Calculated properties

Compound  Symmetry  System  Method  Remark  Transverse orbital magnetoresistance Δρ/ρ (averaged over three axes, with field times mean free path at 100 T nm) [%]  Transverse orbital magnetoresistance Δρ/ρ (averaged over three axes, with field times mean free path at 1000 T nm) [%]  Longitudinal orbital magnetoresistance Δρ/ρ (averaged over three axes, with field times mean free path at 100 T nm) [%]  Longitudinal orbital magnetoresistance Δρ/ρ (averaged over three axes, with field times mean free path at 1000 T nm) [%]
HfRhSn  P-62m  r2SCAN lattice parameters and atomic positions  PBEsol + Boltzmann transport with a constant mean free path  not checked against measurements  1.2  62  0.83  34
V2GeC  P63/mmc  r2SCAN lattice parameters and atomic positions  r²SCAN + Boltzmann transport with a constant mean free path  not checked against measurements  0.75  33  0.21  5.9